Computed values

monoclinic HfO2 (space group P21/c), defect pair of the fluorine interstitial and a carbon dopant on an oxygen site by DFT-r2SCAN (remark: C_O–F_i(+3) can rearrange into a lower defect; C_O–F_i can rearrange into a lower defect; F_i can rearrange into a lower defect) => binding energy (positive if they attract) (C_O(+4) + F_i(-1) → C_O–F_i(+3)) 2.41 eV